germanium monosulfide (space group P4/nmm)
functional: r2SCAN
strong-absorption onset (α = 10 μm⁻¹): 1.246 eV
reflectance R at λ = 589 nm: 57.25 %
optical constant n at 589 nm: 5.136
extinction coefficient κ (λ = 589 nm): 3.225
optical constant n at 193 nm: 1.017
extinction coefficient κ (λ = 193 nm): 1.881
lab value: GeS (Pnma): refractive index = 3.48 (at 589 nm)